DFT results

At the r2SCAN+rVV10 level, P-3m1 SiTe2(01-11) on C2/m Pt3Si(10-1) shows a work of interfacial separation of 1.66 J/m2, a d_min (film–substrate) of 2.30 Å and a contact potential difference (CPD) of -0.50 eV.
At the r2SCAN+rVV10 level, P-421c Pd4Se(110) on C2/m CoGe(001) shows a work of interfacial separation of 3.63 J/m2, a d_min (film–substrate) of 2.35 Å and a contact potential difference (CPD) of 0.91 eV.
According to r2SCAN+rVV10, cubic SnF₃(111) on top of rhombohedral Ba₃Nb₂O₈(0001) has a work of interfacial separation of 1.30 J/m2, a d_min (film–substrate) of 2.14 Å and an interface dipole (ID) of 2.73 eV.
According to r2SCAN+rVV10, P-3m1 MgBe2N2(0001) on Fm-3m Li2O(111) has a work of interfacial separation of 0.36 J/m2, a d_min (film–substrate) of 2.51 Å and an interface dipole (ID) of 0.27 eV.
At the r2SCAN+rVV10 level, Amm2 BaTiO3(100) on Pnma BiCuS2(001) shows a work of interfacial separation of 0.59 J/m2, a d_min (film–substrate) of 1.93 Å and an interface dipole (ID) of -2.20 eV.
According to r2SCAN+rVV10, TiSi₂(111) [Fddd] on top of cubic PbTiO₃(100) (remark: this method failed a lab check: work of separation) has a work of interfacial separation of 1.12 J/m2.
According to r2SCAN+rVV10, TaN(101̄0) [P6̄m2] on top of hexagonal La₁₀Si₈O₃(101̄0) has a work of interfacial separation of 1.83 J/m2, a d_min (film–substrate) of 1.86 Å and a contact potential difference (CPD) of 2.44 eV.
At the r2SCAN+rVV10 level, R-3c Al2O3(0001) on Fd-3m Ge(111) shows a work of interfacial separation of 0.85 J/m2, a d_min (film–substrate) of 1.86 Å and an interface dipole (ID) of -1.30 eV.